| compound | symmetry | system | theory | remark | result | measured |
|---|---|---|---|---|---|---|
| tetragonal silicon(IV) sulfide | I-42d | neutral interstitial silicon, 30-atom cell, Si-rich growth conditions | PET-OMAD-S (machine-learned potential) | - | formation energy E_f 2.94 eV | - |
| sodium hyperoxide | - | (010)-cut slab, thickness ~8 Å, S replacing the outermost O atoms | GGA-PBEsol | doubtful | electronic density of states near the Fermi level (within about 0.2 eV) 0.640 states/eV per atom | - |
| tungsten(IV) selenide | - | ultrathin sheet | GGA-PBE | - | conduction band minimum below the vacuum level 3.27 eV | - |
| Ca2Ti2MnO8 | C2/m | - | PBE+U | doubtful: it includes the strain energy of another functional's geometry | alloy formation enthalpy from the C2/m parent compounds Ca2Mn3O8 and Ca2Ti3O8 -0.206 meV per atom | - |
| Fe4SiGeO8 | F-43m | - | CHGNet 0.3.0 (machine-learned potential) | - | polycrystalline transverse sound velocity 2.310 km s⁻¹; Debye temperature (elastic) 352.8 K | - |
| KFe2As2 | I4/mmm | Pt substituting for Fe, 1 in 10 | GGA-PBEsol | doubtful | total spin magnetic moment of the cell 2.527 Bohr magnetons | - |
| NbN | - | (11-20) film, about 9 Å thick, with Ga for the outermost Nb | GGA-PBE | - | electronic density of states near the Fermi level (within about 0.2 eV) 0.264 states/eV per atom | - |
| CaCuP(11-20) surface | P6_3/mmc | film thickness 8.0 Å | r²SCAN | - | computed lowest direct band-gap energy E_dir 0.993 eV | - |
| LiBiSeTe(100) surface | Pmn2_1 | film thickness 4.4 Å | r²SCAN | - | ionisation energy 5.06 eV | - |
| Ag2CuSn | Pmm2 | - | revPBE | doubtful: it includes the strain energy of another functional's geometry | formation energy 0.05 eV per atom | - |
| Ga5P2As3 | R3m | (11-20) surface, 8.0 Å film | r²SCAN | - | ionisation energy 5.36 eV | - |
| B1 hafnium(IV) carbide(001) surface | - | film thickness 18.4 Å | GGA-PBEsol | - | workfunction 4.16 eV | HfC (Fm-3m): work function = 3.4 eV |